Calculations on alpha-aluminium oxide (space group No. 167) with r2SCAN+U yield a bulk modulus of 256 GPa. Experiment gives it a bulk modulus of 254 GPa (corundum, polycrystal, 298 K). With r2SCAN meta-GGA, we obtain for hexagonal ThHfPd6 (space group No. 194) a bulk modulus of 170 GPa. Calculations on LiNbO3-type nickel titanium oxide with r2SCAN+U yield a bulk modulus of 198 GPa. With r2SCAN+U+rVV10, we obtain for trigonal Co2TiO3(TeO3) (space group No. 147) a bulk modulus of 61 GPa. With r2SCAN meta-GGA, we obtain for orthorhombic WPt2 (space group No. 63) a bulk modulus of 315 GPa. Calculations on monoclinic CdAsSe2Br (space group No. 12) with r2SCAN+rVV10 yield a bulk modulus of 31 GPa. With r2SCAN meta-GGA, we obtain for Ti7V2Os8Si2 (space group I4/mmm) a bulk modulus of 259 GPa. With r2SCAN meta-GGA, we obtain for trigonal La3CrRu9Rh2As36 (space group No. 147) a bulk modulus of 132 GPa.